Simulation summary

With r2SCAN molecular dynamics, we obtain for the recoil ejection of Ru from the surface of initially clean Ru(0001) surface with O at a coverage of 7.9 × 10¹⁴ cm⁻² (Ru kicked along the outward surface normal with 11.2 eV, bonded by 9 Ru-Ru and 2 Ru-O bonds, 1.16 Å beneath the topmost atom, 0.76 nm² supercell, T = 0 K, single trajectory) an atomic-sphere magnetic moment of the Ru at t = 118.82 fs of 2.92 Bohr magnetons, an atomic-sphere magnetic moment of the Ru at t = 154.82 fs of 3.40 Bohr magnetons and an atomic-sphere magnetic moment of the Ru at t = 208.81 fs of 3.45 Bohr magnetons.